MoNbTi (Imma, no. 74) by SevenNet-0 (machine-learned potential) → lowest optical phonon at the zone centre (negative if imaginary) 29.92 cm⁻¹